| Formula | System | Theory | Remark | Result |
|---|---|---|---|---|
| the reaction CH2CCHC* → CHCCHC* + H* on Ir(100) | - | harmonic transition-state theory on rev-vdW-DF2 | this method missed its lab check on barriers | log10 of the forward rate constant in s⁻¹ at 200 °C 12.9; log10 of the forward rate constant in s⁻¹ at 300 °C 12.9; log10 of the forward rate constant in s⁻¹ at 400 °C 12.9; common logarithm of the rate constant of the back reaction in s⁻¹ per site, at 300 °C and unit coverages 6.7 |
| reaction of adsorbed 1-dimethylamino-2-propoxide with CH<sub>3</sub>CH<sub>2</sub>OH* to form adsorbed 1-dimethylamino-2-propanol and CH<sub>3</sub>CH<sub>2</sub>O* on Ni(111) | Hdmap: 1-dimethylamino-2-propanol, dmap: 1-dimethylamino-2-propoxide | harmonic transition-state theory on optB88-vdW//rev-vdW-DF2 | the same calculation in rev-vdW-DF2 missed its lab check on barriers; the saddle has no imaginary mode on a rigid slab | common logarithm of the rate constant of the forward reaction in s⁻¹ per site, at 200 °C and unit coverages 8.1; common logarithm of the rate constant of the forward reaction in s⁻¹ per site, at 300 °C and unit coverages 8.7; common logarithm of the rate constant of the forward reaction in s⁻¹ per site, at 400 °C and unit coverages 9.1; common logarithm of the rate constant of the back reaction in s⁻¹ per site, at 300 °C and unit coverages 10.1 |
| SiBr<sub>2</sub>N(CH<sub>3</sub>)<sub>2</sub>(ads) → SiBrN(CH<sub>3</sub>)<sub>2</sub>(ads) + Br(ads) on Si-terminated Mo<sub>5</sub>Si<sub>3</sub>(110) | - | harmonic transition-state theory on r2SCAN+rVV10//rev-vdW-DF2 | the same calculation in rev-vdW-DF2 missed its lab check on barriers | log10 of the forward rate constant in s⁻¹ at 200 °C 9.8; log10 of the forward rate constant in s⁻¹ at 300 °C 10.4; log10 of the forward rate constant in s⁻¹ at 400 °C 10.8; common logarithm of the rate constant of the back reaction in s⁻¹ per site, at 300 °C and unit coverages 2.1 |
| Langmuir–Hinshelwood step Ru(CO)<sub>4</sub>* + O* → Ru(CO)<sub>3</sub>* + CO<sub>2</sub>* on the (0001) surface of Ru precovered with 5.0 O per nm² | 1.59 nm² cell | harmonic transition-state theory on RPBE//rev-vdW-DF2 | a ligand is bound by another atom than usual; the barrier may be too low, as DFT didn't follow the whole path; DFT didn't follow the whole path; may be too fast, as any rise to the separated fragments isn't counted | common logarithm of the rate constant of the forward reaction in s⁻¹ per site, at 200 °C and unit coverages -3.0; common logarithm of the rate constant of the forward reaction in s⁻¹ per site, at 300 °C and unit coverages 0.0; common logarithm of the rate constant of the forward reaction in s⁻¹ per site, at 400 °C and unit coverages 2.1 |
| CH<sub>3</sub>NC(CH<sub>2</sub>)NCH<sub>3</sub>* dissociating to CH<sub>3</sub>NC(CH<sub>2</sub>)NCH<sub>2</sub>* + H* on Al/Cu-terminated θ-CuAl<sub>2</sub>(101) | - | harmonic transition-state theory on rev-vdW-DF2 | this method missed its lab check on barriers | log10 of the forward rate constant in s⁻¹ at 200 °C 2.7; log10 of the forward rate constant in s⁻¹ at 300 °C 4.5; log10 of the forward rate constant in s⁻¹ at 400 °C 5.8; common logarithm of the rate constant of the back reaction in s⁻¹ per site, at 300 °C and unit coverages 5.2 |
| the reaction Hf(NH2)CpCl2* → Hf(NH2)CpCl* + Cl* on Hf/N-terminated HfN(100) | - | harmonic transition-state theory on r2SCAN+rVV10//rev-vdW-DF2 | the same calculation in rev-vdW-DF2 missed its lab check on barriers | log10 of the forward rate constant in s⁻¹ at 200 °C 9.4; log10 of the forward rate constant in s⁻¹ at 300 °C 10.0; log10 of the forward rate constant in s⁻¹ at 400 °C 10.4 |
| the reaction HCOOH* → CHOH* + O* on Rh(211) precovered with 1.7 (EtCp) per nm² | 1.78 nm² cell | harmonic transition-state theory on r2SCAN+rVV10//rev-vdW-DF2 | the same calculation in rev-vdW-DF2 missed its lab check on clean surfaces' barriers; the slab's lower magnetic state isn't used | log10 of the forward rate constant in s⁻¹ at 200 °C 2.8; log10 of the forward rate constant in s⁻¹ at 300 °C 4.3; log10 of the forward rate constant in s⁻¹ at 400 °C 5.5; common logarithm of the rate constant of the back reaction in s⁻¹ per site, at 300 °C and unit coverages 1.5 |
| Al(C<sub>2</sub>H<sub>5</sub>)<sub>2</sub>Br* → Al(C<sub>2</sub>H<sub>5</sub>)<sub>2</sub>* + Br* over the clean Al-terminated D023-ZrAl<sub>3</sub>(110) surface | - | harmonic transition-state theory on rev-vdW-DF2 | this method missed its lab check on barriers; a reactant or product has no intact minimum | log10 of the forward rate constant in s⁻¹ at 200 °C 11.6; log10 of the forward rate constant in s⁻¹ at 300 °C 11.7; log10 of the forward rate constant in s⁻¹ at 400 °C 11.7; log10 of the reaction probability per incident gas molecule at 300 °C 0.0 |
| reaction Sc(Me-amd)Cp2* → Sc(Me-amd)(Cp)* + (Cp)* on Al/Sc-terminated Al3Sc(111) precovered with 3.4 C2H5 per nm² | 2.03 nm² cell, Me-amd: N,N'-dimethylacetamidinate | harmonic transition-state theory on rev-vdW-DF2 | this method missed its lab check on clean surfaces' barriers; may be too fast, as any rise to the separated fragments isn't counted | log10 of the forward rate constant in s⁻¹ at 200 °C 0.1; log10 of the forward rate constant in s⁻¹ at 300 °C 2.1; log10 of the forward rate constant in s⁻¹ at 400 °C 3.5 |
| the reaction Al(CH2CHCH2)Cl* → Al(CH2CHCH2)* + Cl* on Al-terminated Ni2Al3(10-11) | - | harmonic transition-state theory on optB88-vdW//rev-vdW-DF2 | the same calculation in rev-vdW-DF2 missed its lab check on barriers | log10 of the forward rate constant in s⁻¹ at 200 °C 10.2; log10 of the forward rate constant in s⁻¹ at 300 °C 10.7; log10 of the forward rate constant in s⁻¹ at 400 °C 10.9; common logarithm of the rate constant of the back reaction in s⁻¹ per site, at 300 °C and unit coverages 10.2 |
| surface reaction CH<sub>3</sub>C(CH)O* → CH<sub>2</sub>C(CH)O* + H* over η2-CuAl(001) (Al/Cu termination, b < c < a setting) | - | harmonic transition-state theory on rev-vdW-DF2 | this method missed its lab check on barriers | log10 of the forward rate constant in s⁻¹ at 200 °C -0.7; log10 of the forward rate constant in s⁻¹ at 300 °C 1.5; log10 of the forward rate constant in s⁻¹ at 400 °C 3.1; common logarithm of the rate constant of the back reaction in s⁻¹ per site, at 300 °C and unit coverages 4.3 |
| SiH<sub>3</sub>Cl(ad) → SiH<sub>3</sub>(ad) + Cl(ad) on Ni/Si-terminated NiSi(111) precovered with CH<sub>2</sub>CHCH<sub>2</sub> at 1.7 × 10¹⁴ cm⁻² | 1.16 nm² cell | harmonic transition-state theory on r2SCAN+rVV10//rev-vdW-DF2 | the same calculation in rev-vdW-DF2 missed its lab check on clean surfaces' barriers | log10 of the forward rate constant in s⁻¹ at 200 °C 10.1; log10 of the forward rate constant in s⁻¹ at 300 °C 10.5; log10 of the forward rate constant in s⁻¹ at 400 °C 10.7; common logarithm of the rate constant of the back reaction in s⁻¹ per site, at 300 °C and unit coverages -1.8; log10 γ (reaction probability per gas-phase collision with the surface, no blocking by the layer, 300 °C) -0.5 |
| reaction Ru(acac)2(CO)2* → Ru(acac)2(CO)* + CO* on Al-terminated RuAl(100) precovered with 1.9 acac per nm² | 1.61 nm² cell, acac: acetylacetonate | harmonic transition-state theory on RPBE//rev-vdW-DF2 | an adsorbed state may be short-lived; may be too fast, as any rise to the separated fragments isn't counted | log10 of the forward rate constant in s⁻¹ at 200 °C -1.4; log10 of the forward rate constant in s⁻¹ at 300 °C 1.0; log10 of the forward rate constant in s⁻¹ at 400 °C 2.8 |
| the reaction SiH3N(CH3)2* → N(CH3)2* + SiH3* on Co/Si-terminated CoSi(100) precovered with 3.4 CH2CHCH2 per nm² | 1.17 nm² cell | harmonic transition-state theory on RPBE//rev-vdW-DF2 | an adsorbed state may be short-lived; it may split as it lands; the layer rearranges into a higher form than its reference, and a lower one may exist; only an estimate, as no saddle converged; may be too fast, as any rise to the separated fragments isn't counted; the reactant is unbound in this method, so this means little | log10 of the forward rate constant in s⁻¹ at 200 °C -7.7; log10 of the forward rate constant in s⁻¹ at 300 °C -4.3; log10 of the forward rate constant in s⁻¹ at 400 °C -1.9 |
| reaction CH<sub>3</sub>C(O)CHC(CH<sub>2</sub>)O* → CH<sub>3</sub>C(O)CHCCH<sub>2</sub>* + O* on Si-terminated PtSi(011) (axes b < a < c) precovered with 15.8 Si per nm² | 1.58 nm² cell | harmonic transition-state theory on RPBE//rev-vdW-DF2 | the surface itself rearranges; the layer rearranges into a higher form than its reference, and a lower one may exist; the search may have missed a lower arrangement of the layer; the barrier may be too low, as DFT didn't follow the whole path | log10 of the forward rate constant in s⁻¹ at 200 °C 7.9; log10 of the forward rate constant in s⁻¹ at 300 °C 8.9; log10 of the forward rate constant in s⁻¹ at 400 °C 9.7; common logarithm of the rate constant of the back reaction in s⁻¹ per site, at 300 °C and unit coverages 5.0 |
| Ni(CH<sub>2</sub>CHCH<sub>2</sub>)<sub>2</sub>(ads) → Ni(CH<sub>2</sub>CHCH<sub>2</sub>)(CH<sub>2</sub>CCH<sub>2</sub>)(ads) + H(ads) on Ni-terminated δ-Ni<sub>2</sub>Si(100) (axes b < a < c), Cl-precovered at 5.7 nm⁻² | 1.05 nm² cell | harmonic transition-state theory on r2SCAN+rVV10//rev-vdW-DF2 | the same calculation in rev-vdW-DF2 missed its lab check on clean surfaces' barriers; the layer rearranges into a higher form than its reference, and a lower one may exist; DFT didn't follow the whole path; may be too fast, as any rise to the separated fragments isn't counted | log10 of the forward rate constant in s⁻¹ at 200 °C 2.3; log10 of the forward rate constant in s⁻¹ at 300 °C 4.2; log10 of the forward rate constant in s⁻¹ at 400 °C 5.6; log10 γ (reaction probability per gas-phase collision with the surface, no blocking by the layer, 300 °C) 0.0 |